| Crystal | Case | Method | Remark | Reaction energy per molecule (from the uncoated surface and the gas, negative if favourable) [eV] |
|---|---|---|---|---|
| bare tetragonal SrTiO3(001), SrO-ended | ordered monolayer of the sulfonic acid C8H18O3S (R-SO3H → RSO3* + H*, R = octyl, H* on a surface anion), 3.3 molecules per nm², 1 per cell | r2SCAN+rVV10 on rev-vdW-DF2 geometries | not checked against measurements | -3.62 |
| bare Au(111) | ordered monolayer of the sulfonic acid C12H26O3S (R-SO3H → RSO3* + ½ H2, R = dodecyl), 3.43 molecules per nm², 1 per cell | optB88-vdW on rev-vdW-DF2 geometries | not checked against measurements; without the herringbone reconstruction | -1.48 |